Hf2Ti5N7 (space group P-1), Bi substituting for Ti (site 3 of 3), 1 in 10
functional: DFT (PBEsol)
lattice parameter along the a axis: 3.108 Å
cell parameter along the b axis: 6.911 Å
c-axis length: 7.562 Å
average distance from the dopant site to its 6 nearest neighbors: 2.337 Å
relative variation of the volume per atom: 4.832 %

rammelsbergite (NiAs2) (space group Pnnm), Co substituting for Ni, 1 in 8
functional: DFT (PBEsol)
density of states N(E) averaged over approximately E_F ± 0.4 eV: 0.348 states/eV per atom

Al2B2N2AsP (space group No. 25)
functional: PBE+D4
remark: doubtful: it includes the strain energy of another functional's geometry
ΔE_mix vs. P-6m2 AlBNAs and P-6m2 AlBNP: -4.715 meV atom⁻¹

lautite (CuAsS) (space group No. 62), neutral interstitial As, 24-atom supercell, elemental reference states
functional: DFT (r2SCAN)
remark: doubtful: it includes the strain energy of another functional's geometry
defect formation enthalpy ΔH_f: 2.9 eV

Zn2SnSiO6 (space group No. 146)
functional: HSE06@PBE
calculated bandgap: 3.7 eV

LaMnAs (space group No. 129), (100) facet, 6.0 Å thick film
functional: DFT (PBE)
remark: doubtful
WF: 2.6 eV

lanthanum yttrium oxide (LaYO3) (space group No. 156)
functional: DFT (PBEsol)
lattice parameter along the a axis: 3.782 Å
c-axis length: 5.917 Å

InGa5Al2P6Sb2 (space group Fmm2)
functional: GFN1-xTB (tight binding)
longitudinal wave velocity of the polycrystalline aggregate: 5.143 km s⁻¹
transverse elastic wave velocity in the polycrystal: 2.755 km s⁻¹
Debye characteristic temperature from elastic data: 318.9 K

K2Be2AsP (space group No. 187), Te dopant on an As site, site fraction 1/4
functional: DFT (PBE)
remark: doubtful: the moment doesn't fit the electron count, so bands are partly filled on this k-mesh
M_tot per cell: 0.555 Bohr magnetons
maximum local spin moment: 0.015 Bohr magnetons

CdCoSn2O6 (space group No. 146)
functional: DFT (PBEsol)
density of states N(E) averaged over approximately E_F ± 0.4 eV: 0.274 states/eV per atom
spin polarization around the Fermi energy: -95.64 %
maximum local spin moment: 2.538 Bohr magnetons
ΔE_mix vs. R-3 CoSnO3 and R-3 CdSnO3: 15.70 meV atom⁻¹

Li2AuGa (space group No. 216), (110) facet, 4.4 Å thick film
functional: PBE+rVV10L
WF: 3.2 eV

Ge4SSe3 (space group No. 6)
functional: rVV10
lattice parameter along the a axis: 4.508 Å
cell parameter along the b axis: 3.888 Å
c-axis length: 11.13 Å
density: 4.761 g/cc
average nearest-neighbor distance: 2.569 Å
angle β between the conventional lattice vectors a and c: 90.35 degrees